Simulation summary

Q: What does r²SCAN+SOC give for tetragonal PtTe(101) surface (P42/mmc) (6.8 Å film)?
A: The density of states within about 0.2 eV of the Fermi level is 0.557 states/eV per atom.

Task: estimate the HISS result for hexagonal Ti4N2PSb (P-6m2).
Answer: density of states within about 0.4 eV of the Fermi level 0.385 states/eV per atom